Calculated properties

1. trigonal FrK2F3 in P-3m1, no. 164, +2.4% strain applied along the [0001] axis: PBEsol E_strain 1.213 meV/atom, uniaxial stress (tension positive) 0.770 GPa
2. orthorhombic Cd2Mg2STeSe2 in Amm2, no. 38: GLLB-SC harmonic mean of the directional hole effective masses 0.447 m_0